Simulation summary

parallel bilayer GaS at the midpoint of the sliding path from AbbA BccB to AbbA CaaC, P_⊥ = 2 GPa, sites bottom → top, anions uppercase by r2SCAN+rVV10 (remark: not checked against measurements) -> ΔE/ΔH relative to the AbbA BccB stacking 27.81 meV per unit cell, vertical separation between the closest atomic planes of neighboring layers 3.023 Å